First-principles data

With r2SCAN meta-GGA, we obtain for grain boundary diffusion of Co along the Σ5 (210)[001] symmetric tilt grain boundary in fcc Ir (remark: this method missed its lab check) an energy change on segregation from the lowest-energy site in bulk Ir (negative if energetically favourable) of -0.21 eV.